Computed values

monoclinic ScVAlAs (space group Pm) / PBEsol / mean V–neighbor distance (7 nearest neighbors) 2.706 Å